## orthorhombic intermetallic TaRh2Au (Pmmn)
r²SCAN results
free-carrier plasma frequency: 3.51 eV
r.m.s. Fermi speed: 3.61 ×10⁵ m/s
ρλ: 16.4 ×10⁻¹⁶ Ω m²
minimum unscreened plasma frequency: 3.00 eV
largest principal plasma frequency: 3.85 eV
product of bulk resistivity and mean free path (ρ0λ) along the optimal axis: 13.2 ×10⁻¹⁶ Ω m²

## Gd4Ni6Al23 (C2/m)
r²SCAN results
largest sphere-integrated spin magnetic moment: 7.14 Bohr magnetons

## Sr2ScInSe5 (Cmc21)
r2SCAN+rVV10 results
mean atoms-in-molecules (AIM) basin volume for Sr: 19.4 Å³
mean atoms-in-molecules (AIM) basin volume for Sc: 11.2 Å³
mean atoms-in-molecules (AIM) basin volume for In: 19.0 Å³
mean atoms-in-molecules (AIM) basin volume for Se: 33.8 Å³

## triclinic KAg2MoBr8 (potassium silver molybdenum bromide) (P-1)
r2SCAN+U+rVV10 results
average Bader charge of K: 0.87 e
average Bader charge of Ag: 0.61 e
average Bader charge of Mo: 1.57 e
average Bader charge of Br: -0.46 e

## monoclinic AgN2O6 (P2_1/c)
r2SCAN+rVV10 results
band-gap shift per unit pressure: 16.6 meV/GPa
calculated bandgap volume deformation potential αV: -0.46 eV
calculated V(∂Eg^dir/∂V): 0.02 eV
normalized volume derivative of the magnetic moment, (V/M)(dM/dV): 0.05
B: 27.5 GPa

## orthorhombic BaAuSn2As (barium gold tin arsenide) (Cmcm), 119Sn Mössbauer spectroscopy
r2SCAN+rVV10 results
Sn IS vs. CaSnO3 or SnO2: 2.46 mm/s
Mössbauer quadrupole splitting of tin: -0.46 mm/s
Vzz(Sn): 5.46 ×10²¹ V/m²
η of the EFG at Sn: 0.31

## orthorhombic intermetallic TaCoRuIr (Pmmm)
r²SCAN results
bare intraband plasma frequency ħω_p: 4.69 eV
minimum Drude plasma frequency over polarization directions: 3.60 eV
lowest plasmon excitation energy: 9.86 eV
solar absorptance αs (opaque): 38 %
visible light transmittance of a 10 nm film: 11 %
spectral width of the hyperbolic regime: 0.00 eV

## monoclinic Br4Cl2Li3Sc (C2)
HSE results
calculated bandgap: 4.6 eV

## orthorhombic C7H3NO6U (P2_12_12_1)
r2SCAN+rVV10 results
density of states effective mass for electrons: 41 m0
conduction band effective density of states Nc at 300 K: 6.5e+21 cm⁻³
spacing of the two lowest CBs: 0.00 eV
hole mass: 10 m0
mdh*: 8.1 m0
effective DOS Nv (T = 300 K): 5.8e+20 cm⁻³

## CaRuPtGe2 (I-4m2)
r²SCAN results
400–700 nm absorption cross section per volume of a sphere in water in the small-particle limit: 16 μm²/μm³
700–1350 nm absorption cross section per volume of a sphere in water in the small-particle limit: 6.6 μm²/μm³

## monoclinic C7H6INO4S (P2_1/c)
r2SCAN+rVV10 results
average Bader charge of C: 0.18 e
average Bader charge of H: 0.29 e
average Bader charge of O: -1.29 e
average Bader charge of N: -1.40 e
average Bader charge of S: 3.09 e
average Bader charge of I: 0.52 e

## TaV2W2Si10 (I4/mmm)
r²SCAN results
atomic volume: 13 Å³ per atom